Computed values

- an O vacancy in amorphous In-Zn oxide (In:Zn = 5:1), 174-atom sample no. 7, Fermi level at the conduction band minimum, against ½O2: DD-PBE0 (remark: a learned potential made the glass; not checked against measurements; corrected for the glass's own relaxation) defect formation energy at the lowest-energy site, q = +2 1.42 eV
- HF₂⁻ attack in water that opens the SiF₂O(SiH₂O) ring (a cluster mimicking strained SiO₂) at the Si–O bond of SiF₂-O, microsolvated by 3 extra waters, 1 mol/L etchant, associative route: ωB97M-V/SMD//B3LYP-D4 (remark: this method missed its lab check) gas-phase electronic energy term in the Gibbs free energy barrier ΔG‡ at 25 °C 103.0 kJ/mol, continuum solvation contribution to ΔG‡ at 25 °C -69.4 kJ/mol, zero-point component ΔE_ZPE of the Gibbs activation energy at 25 °C -3.2 kJ/mol, ΔH_therm contribution to ΔG‡(25 °C) -3.5 kJ/mol, activation entropy term −TΔS‡ at 25 °C 8.4 kJ/mol
- pair of neutral Ne and W atoms in vacuum, spin-polarized (unrestricted), lowest state found: scalar-relativistic r2SCAN net number of unpaired electrons at 0.6 Å 2, net number of unpaired electrons at 0.7 Å 0.00, net number of unpaired electrons at 0.8 Å 0.00, net number of unpaired electrons at 0.9 Å 0.00, net number of unpaired electrons at 1 Å 0.00, net number of unpaired electrons at 1.1 Å 0.00
- 180° (110) wall between ferroelectric domains of Pca21 orthorhombic ZrO₂, with the tetragonal pattern kept and the polar layers shifted by half a cell: HSE06 on r2SCAN+rVV10 geometries (remark: not checked against measurements) E_DW 292 mJ/m², barrier for the whole wall to move one step, with oxygen staying in its cation tetrahedron 14.1 mJ/m²
- amorphous InGaZn₄O₇ with an amorphous HfO₂ overlayer, O atom (bonded to 3 Zn at 1.96 to 2.17 Å and 1 In at 2.13 Å; 2.8 Å into the amorphous InGaZn4O7 from the interface) in a stack: r2SCAN ΔSCF on HSE06 geometries (remark: atoms' shifts narrowly missed their lab check; one small model of the interface) ΔE_B(O 1s) referenced to the average line position inside the a-InGaZn₄O₇ layer -0.57 eV
- wurtzite GaN with Dy on 33.3% of the cation sites, stress-free, one quasi-random Ga32Dy16N48 cell, uniform polarization reversal through the layered hexagonal structure: DFT (PBEsol) (remark: the same calculation in r2SCAN+rVV10 missed its lab check; real films switch at far lower fields) intrinsic coercive field from the maximum slope of the switching path, forward 21.6 MV/cm, ideal coercive field from the steepest point of the switching energy profile, backward 21.9 MV/cm
- perovskite-phase CaTiO₃, (111) film clamped to the lattice of SrRuO3, space group Pc, pseudocubic axes a ≤ b ≤ c: DFT-LDA (remark: not checked against measurements; the cell is polar, so this may be a frozen ferroelectric's response) ionic contribution to the polarization based on formal charges 11.2 μC/cm²
- HfSiO₄ (hafnium(IV) silicate) in #141, Moᵢ: r2SCAN with HSE06 band edges (remark: a lower state may be missing; less sure for a partly filled d or f shell; the host's gap may be too narrow) charge-state transition level (2+/1+) referenced to the VBM 4.11 eV, charge-state transition level (2+/1+) under the CBM 3.13 eV, charge-state transition level (1+/0) referenced to the VBM 4.92 eV, charge-state transition level (1+/0) under the CBM 2.32 eV, charge-state transition level (0/2-) referenced to the VBM 5.58 eV, charge-state transition level (0/2-) under the CBM 1.67 eV
- Ir(CO)(NO)⁺ → NO⁺ + Ir(CO) (gas phase): ωB97M-V//ωB97X-D3(BJ) (remark: not checked against measurements; unsure, as CCSD(T) disagrees; the double hybrid and the other functionals disagree) fragmentation energy at 0 K 3.00 eV
- substitutional F on the O site in amorphous Ga-Zn-O (Ga:Zn = 1:2), O site originally coordinated by four Zn atoms at 1.96, 1.97, 1.99 and 2.00 Å: HISS (remark: a learned potential made the glass; not checked against measurements; one site in one model) energy change on filling the oxygen vacancy from ½F₂ (charge 0 before and +1 after, Fermi level at the conduction band edge, negative if favourable) -4.18 eV, energy change on filling the oxygen vacancy from ½F₂ (charge +2 before and +1 after, Fermi level at the conduction band edge, negative if favourable) -5.50 eV
- gaseous BiCl, name: bismuth monochloride: B2GP-PLYP-D3(BJ)//ωB97X-D3(BJ) (remark: not checked against measurements) vertical ionisation energy (VIE) 8.16 eV, IE_ad 8.15 eV, vertical electron affinity 1.41 eV, adiabatic electron affinity (EA_a) 1.63 eV, VDE (anion) 1.63 eV
- hydroxylated monoclinic HfO₂(-111) with 2.3 terminal and 2.3 bridging OH/nm², reaction O-SiMe2(NMe2)* + H2O → O-SiMe2(OH)* + HNMe2 (co-reactant's ligand exchange; following O-H* + SiMe2(NMe2)2 → O-SiMe2(NMe2)* + HNMe2; the grafted Si is bonded to one O of the surface), surface supercell of 1.31 nm²: transition-state theory on RPBE//r2SCAN+rVV10 (remark: r2SCAN+rVV10 missed its lab check on barriers; a higher saddle may lie on the way; the barrier may be largely the molecule's release from another site) log₁₀ of the rate of crossing the barrier from the gas, per free site, in s⁻¹, at p = 1 Torr and T = 200 °C -9.3, log₁₀ of the rate of crossing the barrier from the gas, per free site, in s⁻¹, at p = 1 Torr and T = 300 °C -7.5, log₁₀ of the rate of crossing the barrier from the gas, per free site, in s⁻¹, at p = 1 Torr and T = 400 °C -6.2, base-10 logarithm of the rate constant (s⁻¹) at 100 °C, with the adsorbed state as the initial state -8.1, base-10 logarithm of the rate constant (s⁻¹) at 200 °C, with the adsorbed state as the initial state -3.8, base-10 logarithm of the rate constant (s⁻¹) at 300 °C, with the adsorbed state as the initial state -1.0